Calculated properties

We ran r²SCAN-D4//ωB97X-D3(BJ) on the gas-phase dissociative electron attachment e⁻ + HfCl(NMe2)2 → HfCl(NMe2)⁻ + NMe2 (remark: not checked against measurements) and found that its thermochemical threshold Eth(0 K) is 3.36 eV.

We ran HSE on interstitial nitrogen diffusion in cubic boron arsenide (space group F-43m) (path: the lowest for long-range travel, charge -1) (remark: a rival form or path lies close; not checked against measurements) and found that its ΔVm (> 0 if the migration barrier rises under compression) is 1.0 Å^3, its strain derivative of the migration barrier for biaxial strain in the (001) plane (tensile positive), minimum over orientations is -32 meV/%, its strain derivative of the migration barrier for biaxial strain in the (001) plane (tensile positive), maximum over orientations is -6 meV/%, its minimum strain derivative of the migration barrier over orientations, uniaxial stress along [110] (tensile strain positive) is -126 meV/% and its max. dE_m/dε over orientations (uniaxial stress ∥ [110], tensile ε > 0) is 94 meV/%.

We ran r²SCAN on C at the coincidence interface of Mo(110) with Si-terminated 3C-SiC(111) (most stable interstitial site, one solute atom per 0.84 nm², matched at 6:5 surface cells, rotated by 19.5°, SiC strained by 2.3% and 0.2%) (remark: not checked against measurements; an idealized interface, with no sites tried inside the SiC) and found that its segregation energy relative to an interstitial site in bulk Mo (negative = favorable segregation) is -1.55 eV.

We ran B2GP-PLYP-D3(BJ)//ωB97X-D3(BJ) on the gas-phase electron-impact dissociative ionization RuS3 + e⁻ → RuS2⁺ (rearranged) + S + 2e⁻ (remark: not checked against measurements; the double hybrid and the other functionals disagree) and found that its thermochemical threshold Eth(0 K) is 13.16 eV.